Simulation summary

Task: estimate the r2SCAN+rVV10 result for MeOH adsorbed on Si0.5Ge0.5(100)-(2×1), with one H on each dimer atom (coverage 0.82 per nm², intact) (remark: one random arrangement of the alloy).
Answer: shortest nonbonded distance from adsorbate H to surface Ge 2.80 Å, largest change in O-H bond length on adsorption 0.004 Å, largest change in C-O bond length on adsorption 0.003 Å and largest change in C-H bond length on adsorption -0.001 Å